DFT results

## O atom at the Σ3 twist boundary on the (110) plane of bcc Mo, preferred segregation site, areal solute density 1/0.84 nm⁻²
DFT-r2SCAN results
shortest O-Mo distance from the solute: 2.02 Å
net Bader charge of the O solute: -1.29 e
Voronoi atomic volume of segregated O: 9.7 Å3

## O at the Mo(110)/TaN(0001) coincidence interface with N-terminated WC-type TaN, most favorable segregation site, 1 solute per 1.05 nm², supercell with 15:14 surface cells, rotation angle 0.4°, in-plane strains in TaN of 1.4% and -0.7%
DFT-r2SCAN results
remark: an idealized interface, with no sites tried inside the TaN
shortest O-Mo distance from the solute: 2.01 Å
shortest O-N distance from the solute: 2.75 Å
net Bader charge of the O solute: -1.23 e
Voronoi atomic volume of segregated O: 10.2 Å3